Simulation summary

Compound, Space group, experiment, Method, Calculated E_gap [eV]
Sn₄P₃ (tin phosphide), R-3m, -, DFT-r2SCAN, 0.00
LiCaSnN, I4mm, -, r²SCAN+rVV10, 0.00
Ga₇Al₈BAs₈P₈, P1, -, r²SCANh, 2.07
HgZn₃₁O₁₆Se₁₆, C2, -, r²SCANh, 1.63
Hg7Cd24AuTe32, P-43m, -, r²SCAN+rVV10, 0.00
intermetallic Rh₃Ga, I4/mmm, -, DFT-r2SCAN, 0.00
CuAlSnSe₄ (copper aluminum tin selenide), I-4, CuAlSnSe4 (tetragonal): band gap = 1.9 eV, DFT-HSE06, 1.58
LiHf₂N₃ (lithium hafnium nitride), Cmcm, -, r²SCANh, 1.54